First-principles data

| Crystal | Space group | Case | Method | Remark | Result |
|---|---|---|---|---|---|
| Co4Pt3Mn2 | C2/m | -3.6% biaxial strain in the (001) plane | r²SCAN | doubtful | energy relative to the unstrained cell 7.884 meV/atom; mean in-plane stress, positive in tension -3.066 GPa |
| Cu2HgSnS4 | I-42m | -2% biaxial strain in the (001) plane | r²SCAN | - | energy relative to the unstrained cell 4.141 meV/atom; mean in-plane stress, positive in tension -1.512 GPa |
| Zr2ScFe2Cu | I4mm | +3.6% biaxial strain in the (110) plane, other dimensions held | PET-OMAD-S (machine-learned potential) | - | energy relative to the unstrained cell 34.00 meV/atom; mean in-plane stress, positive in tension 9.017 GPa |
| orthorhombic tin | Cmcm | (001) plane strained biaxially by -1.5% | PET-MAD-S 1.6 (machine-learned potential) | - | energy relative to the unstrained cell 4.042 meV/atom; mean in-plane stress, positive in tension -1.101 GPa |
| cubic Cu$_4$Al | P2$_1$3 | (110) plane strained biaxially by +1% | r²SCAN | - | energy relative to the unstrained cell 1.586 meV/atom; mean in-plane stress, positive in tension 2.267 GPa |
| rhombohedral Ba$_3$ZnSe$_4$ | R-3c | +1.6% strain applied along the [0001] axis | SevenNet-0+D3(BJ) (machine-learned potential) | - | energy relative to the unstrained cell 1.173 meV/atom; uniaxial stress, positive in tension 0.699 GPa |
| tetragonal CrCo$_3$ | I4/mmm | +1% (001) biaxial strain, out-of-plane dimension fixed | SevenNet-0 (machine-learned potential) | - | energy relative to the unstrained cell 2.299 meV/atom; mean in-plane stress, positive in tension 3.358 GPa |
| trigonal Hf$_2$SnS$_4$Se$_2$ | P3m1 | (0001) plane strained biaxially by +1.5% | SevenNet-l3i5+D3(BJ) (machine-learned potential) | - | energy relative to the unstrained cell 4.534 meV/atom; mean in-plane stress, positive in tension 2.062 GPa |
| tetragonal Ir$_2$NiCuAl$_2$ | P4mm | -3.6% strain applied along the [110] axis | MACE-MPA-0 (machine-learned potential) | - | energy relative to the unstrained cell 12.88 meV/atom; uniaxial stress, positive in tension -8.507 GPa |
| cubic copper nitride | Pm-3m | sheared by +3.6% between the [001] and [110] axes | PBEsol+U | - | energy relative to the unstrained cell 0.949 meV/atom; shear stress 0.612 GPa |
| hexagonal CaRh$_3$Ge$_2$ | P6/mmm | -1% strain applied along the [0001] axis | GGA-PBEsol | - | energy relative to the unstrained cell 1.251 meV/atom; uniaxial stress, positive in tension -2.444 GPa |
| rhombohedral BaCu$_4$P$_2$ | R-3m | -3% (0001) biaxial strain, out-of-plane dimension fixed | PET-OMat-S (machine-learned potential) | - | energy relative to the unstrained cell 22.48 meV/atom; mean in-plane stress, positive in tension -7.830 GPa |
| C6H9N3S2 | P21 | -1.2% biaxial strain in the (001) plane | rVV10 | - | energy relative to the unstrained cell 0.175 meV/atom; mean in-plane stress, positive in tension -0.216 GPa |
| FeNi9Cu2 | P4/mmm | +2.4% uniaxial strain along [001], other dimensions held | EAM (force field) | - | energy relative to the unstrained cell 4.197 meV/atom; uniaxial stress, positive in tension 4.894 GPa |
| BaCuZn2 | Cmcm | +1% biaxial strain in the (100) plane | PET-OMat-S (machine-learned potential) | - | energy relative to the unstrained cell 0.804 meV/atom; mean in-plane stress, positive in tension 0.550 GPa |
| orthorhombic ZnSnSCl$_2$ | Cmcm | -0.8% strain applied along the [001] axis | r²SCAN+rVV10 | - | energy relative to the unstrained cell 0.300 meV/atom; uniaxial stress, positive in tension -0.294 GPa |